Calculated properties

According to r2SCAN, lead rhodium oxide (Pb4Rh6O19) (I23) has a formation energy from the elements of -0.89 eV per atom.
At the r2SCAN0 level, strontium lanthanum aluminum oxide (Sr2LaAlO5) (C2) shows a formation energy from the elements of -3.34 eV per atom.